DFT results

According to ωB97M-V without VV10//ωB97X-D3(BJ), gaseous La(allyl)3 (name: tris(allyl)lanthanum) (remark: not checked against measurements) has a mean static electronic polarizability of 24.2 Å³. According to ωB97M-V without VV10//ωB97X-D3(BJ), gaseous GaCl2(hmds) (name: (bis(trimethylsilyl)amido)dichlorogallium) (remark: not checked against measurements) has a mean static electronic polarizability of 26.9 Å³. According to ωB97M-V without VV10//ωB97X-D3(BJ), gaseous Se(OH)(OtBu) (name: (tert-butoxo)(hydroxo)selenium) (remark: not checked against measurements) has a mean static electronic polarizability of 13.0 Å³. According to ωB97M-V without VV10//ωB97X-D3(BJ), gaseous InCl2(iPr-amd) (name: dichloro(N,N'-diisopropylacetamidinato)indium) (remark: not checked against measurements) has a mean static electronic polarizability of 26.2 Å³. At the ωB97M-V without VV10//ωB97X-D3(BJ) level, gaseous V(vinyl)4 (name: tetravinylvanadium) (remark: not checked against measurements) shows a mean static electronic polarizability of 22.1 Å³. At the ωB97M-V without VV10//ωB97X-D3(BJ) level, gaseous SbCl2(OSiMe3) (name: dichloro(trimethylsiloxo)antimony) (remark: not checked against measurements) shows a mean static electronic polarizability of 19.4 Å³. According to ωB97M-V without VV10//ωB97X-D3(BJ), gaseous MgCl(NiPr2) (name: chloro(diisopropylamido)magnesium) (remark: not checked against measurements) has a mean static electronic polarizability of 17.9 Å³.